{"formula": "first transition state for Ga-O bond cleavage by F⁻ in the Ga2O3 cluster model Ga(OH)2(H2O)-OGa(OH)2(H2O) in water", "case": "3 further explicit waters, etchant at 1 mol/L, a path on which the metal first binds the new group; at this point: Ga-F forms", "xc": "B3LYP-D4/C-PCM", "magnitude of the imaginary vibrational frequency [cm⁻¹]": 86, "∠(incoming group···central atom–leaving group) [degrees]": 67}